| Compound | Space group | System | Method | Largest spin moment on one atom [μB] |
|---|---|---|---|---|
| MnSnSe4 | C2/m | sheet, 2 layers | r2SCAN+rVV10 | 3.409 |
| Gd2O3 | Ia-3, #206 | - | r²SCAN | 6.862 |